Computed values

Calculations on PbCd$_{5}$S$_{2}$Se$_{4}$ (Cm, no. 8) with GLLB-SC yield a m$_{e}$* of 0.23 mₑ. Calculations on Sr$_{2}$SnPbO$_{6}$ (I4/m, no. 87) with DFT (PBEsol) yield a lowest Γ-point phonon frequency excluding acoustic modes (imaginary reported as negative) of -109.2 cm⁻¹. With PBE+D3(BJ), we obtain for TaWS$_{4}$ (P$\bar{6}$m2, no. 187) (under biaxial strain of -2% in the (0001) plane) a D(E) averaged from about 0.2 eV below to about 0.2 eV above E$_{F}$ of 0.383 states/eV per atom, an E(ε) − E(0) of 13.61 meV per atom and a mean in-plane stress σ$_{∥}$ (positive = tensile) of -6.064 GPa. With PET-OMAD-S (machine-learned potential), we obtain for orthorhombic PtSi (Pnma) (-1% biaxial strain in the (001) plane) a lowest Γ-point phonon frequency excluding acoustic modes (imaginary reported as negative) of 12.93 cm⁻¹.